Simulation summary

We ran r2SCAN on tetragonal ordered BaPd2Sb0.5As1.5 (P-4m2) and found that its D_calc is 7.91 g/cm3.

When monoclinic Cu2Pd8Si (C2/m) is calculated with r2SCAN, the average interband dielectric loss factor ε″ over the 800–2500 nm band is 45.